Computed values

monoclinic Hf₂Cr₄Al₃C₃ in C2/c was studied in DFT (r2SCAN), where its calculated E_gap with SO coupling equals 0.00 eV.

tetragonal Sr₂Pd₃AuSb₄ in P4̄m2 was studied in DFT (r2SCAN), where its calculated E_gap with SO coupling equals 0.00 eV.

Within r²SCAN+rVV10, Nb3Te4Se2 in P3m1 is found to have a calculated E_gap with SO coupling of 0.00 eV.

monoclinic PtAuTe₃ in P2₁/m was studied in hybrid DFT (HSE06), where its calculated E_gap with SO coupling equals 0.00 eV.